compound & system & functional & remark & oxygen-17 quadrupolar coupling C_Q [MHz] \\
\hline
reduced-density amorphous InGaZnO$_4$ (ρ = 5.24 g cm⁻³) & O atom (bonded to 1 Ga and 2 Zn; 3.73 Å from the defect) at interstitial H (charge +1; as a hydroxyl; nearest metals Ga at 2.4 Å, Zn at 2.4 Å, In at 3.1 Å, Ga at 3.3 Å and Ga at 3.3 Å) & HSE06 on r2SCAN geometries & such values missed their lab check; a learned potential made the glass & 4.01 \\